Calculated properties

crystal; system; theory; remark; result
α-cristobalite SiO₂(101) with a single-silanol density of 4.9 nm⁻²; "band of the rock of CH3 bonded to Mo (the higher in wavenumber of 2 such; one mode per cell) at the reacting site after the step O-MoCl4* + AlMe3 → O-MoMeCl3* + AlMe2Cl (earlier: MoCl5 binds at O-H and loses Cl as HCl), 1.6 nm² cell"; rev-vdW-DF2; "such values missed their lab check in r2SCAN+rVV10; the product may have lower forms"; harmonic wavenumber 743 cm-1
6-layer WS₂ with AbA BcB CaC AbA BcB AbA stacking; sites lettered from the bottom, anions in capitals; optB86b-vdW; not checked against measurements; "lattice constant (fixed at the lone layer's) 3.168 Å; electrostatic potential step (vacuum above minus below) -172.9 mV; out-of-plane 2D polarization (positive upward) -1.531 pC/m"